r2SCAN meta-GGA run on Ti2VCoZnSi (Pc, #7) finished: volume = 13.7 Å³ per atom
r2SCAN meta-GGA run on YSi2N3 (P-31m) finished: volume = 12.7 Å³ per atom
r2SCAN+rVV10 run on BiPtS3 (Pnma, #62) finished: formation energy = -0.35 eV per atom
r2SCAN meta-GGA run on ordered In0.8Al0.2N (P2_1, #4) finished: formation energy = -0.39 eV per atom
r2SCAN meta-GGA run on Mo3Mn (Pm-3n, #223), (100) surface plane finished: work function = 4.17 eV
r2SCAN meta-GGA run on Y4AgGa3 (Imm2, #44) finished: formation energy = -0.63 eV per atom
r2SCAN meta-GGA run on LiLu(NO3)4 (P1, #1), (110) surface plane finished: surface energy = 0.07 J/m²
r2SCAN meta-GGA run on Y3MoN5 (Pnma, #62) finished: formation energy = -1.49 eV per atom
r2SCAN+rVV10 run on HfZr2Se4 (Pnnm, #58) finished: shear modulus = 57 GPa, Young's modulus = 142 GPa
r2SCAN meta-GGA run on V4InSn7 (Amm2) finished: formation energy = -0.09 eV per atom
HSE06 hybrid DFT run on Na3FeSc2Ir2O9 (P-6m2) finished: calculated least direct gap = 1.09 eV
r2SCAN meta-GGA run on AuScGeO5 (Cc, #9) finished: volume = 11.1 Å³ per atom
r2SCAN+U+rVV10 run on Ga2TiO4Se (P1, #1) finished: density = 5.02 g/cm³, energy above competing phases = 54 meV/atom
r2SCAN+rVV10 run on ScAg3Sb2 (R-3m, #166) finished: density = 7.24 g/cm³, energy above competing phases = 193 meV/atom, cohesive energy = 3.40 eV/atom, states at Fermi level = 0.24 per eV per atom
r2SCAN meta-GGA run on Ca3NbO5 (P-1) finished: formation energy = -3.09 eV per atom
r2SCAN+rVV10 run on MnPo2 (R-3m, #166) finished: net magnetic moment = 1.08 μB per atom
r2SCAN meta-GGA run on CaAgTe2 (P6_3/mmc, #194) finished: net magnetic moment = 0.00 μB per atom
HSE06 hybrid DFT run on HgBF4 (R-3m) finished: calculated least direct gap = 4.43 eV
rev-vdW-DF2 run on S (P21212) finished: formation energy = 0.01 eV per atom [experiment: S (monoclinic, P21/c): formation enthalpy = 0.3 kJ/mol, or 0.00311 eV/atom (relative to orthorhombic S)]
r2SCAN+rVV10 run on CrRuO5 (P4/n) finished: density = 4.94 g/cm³, energy above competing phases = 15 meV/atom, cohesive energy = 5.02 eV/atom
r2SCAN meta-GGA run on ordered HfNbMn3Ga0.5Al0.5 (R3m, #160) finished: bulk modulus = 104 GPa
r2SCAN+rVV10 run on Au2SbI (I4_1/amd, #141) finished: net magnetic moment = 0.00 μB per atom
r2SCAN+D4 run on GeBi2Po2Te2 (R-3m, #166) finished: volume = 33.9 Å³ per atom
r2SCAN meta-GGA run on ordered W0.5Mo0.5Fe (R3m, #160) finished: volume = 13.4 Å³ per atom